DFT results

HSE06 predicts that a Si dangling bond (backed by three Si, a model of the Pb1 centre) with added Br near the interface of SiO$_2$ on Si(001) (0.7 Å deep in Si, measured from interface 2) (remark: one site in one model; the site was built around H, so may be tight; a lower structure may be missing; not checked against measurements) has a binding energy (positive if bound) relative to a free Br atom (charge 0 before and after) of 2.82 eV, a binding energy (positive if bound) relative to a free Br atom (Fermi level at the VBM of Si) of 2.82 eV, a binding energy (positive if bound) relative to a free Br atom (Fermi level at mid-gap of Si) of 2.82 eV and a binding energy (positive if bound) relative to a free Br atom (Fermi level at the CBM of Si) of 2.64 eV.